| Compound | Functional | Remark | Hole barrier height [eV] |
|---|---|---|---|
| monolayer PbI2 supported on Ag(110) | r2SCAN+rVV10 with HSE06 band edges | this method failed a lab check: a barrier's change between two contacts, against spectra | 2.81 |